Computed values

fluorinated monoclinic HfO2(001), with 7.6 bridging F per nm², surface F atom (bonded to 2 Hf; 0.6 Å below the surface's top heavy atom; one of 4 alike)
functional: r²SCAN on r²SCAN+rVV10 geometries
remark: one of several forms of this termination; the surface is metastable, as it has a lower form
ground-state Bader charge of F: -0.76 e
q_Bader(F) with the core hole (hole charge included): 0.00 e